Computed values

[GGA-PBE] LiZn (#123) (remark: without LO-TO splitting): top optical phonon = 330 cm⁻¹
[r²SCAN] Ru₂CoNiSi₈ (#8): shortest distance from Ni to its first shell of neighbours = 2.276 Å, longest distance from Ni to its first shell of neighbours = 2.394 Å
[GGA-PBEsol] Hg₃SnS₂Te₂ (#123): volume = 24.8 Å³ per atom
[r2SCAN+D3(BJ)] In₂SSe₂ (#164), +2% biaxial strain parallel to (0001), zero out-of-plane strain: energy relative to the unstrained cell = 8.169 meV/atom, mean in-plane stress, positive in tension = 2.573 GPa
[SevenNet-l3i5+D3(BJ) (machine-learned potential)] ordered PbZr₀.₅Ti₀.₅O₃ (#25), (001) in-plane biaxial strain of +0.8%: volume = 14.0 Å³ per atom
[GGA-PBEsol] Nb₃Sn (#194): density of states within about 0.2 eV of the Fermi level = 1.220 states/eV per atom
[PET-OMAD-S (machine-learned potential)] ordered W₀.₅Mo₀.₅ (#65), (010) in-plane biaxial strain of +1.5%: energy relative to the unstrained cell = 8.809 meV/atom, mean in-plane stress, positive in tension = 5.880 GPa
[GGA-PBE] Ta₃Ru₂Rh₂Co₅ (#25), (001) in-plane biaxial strain of +3%: longest distance from Rh to its first shell of neighbours = 2.744 Å, strain normal to the (001) plane = -3.176 %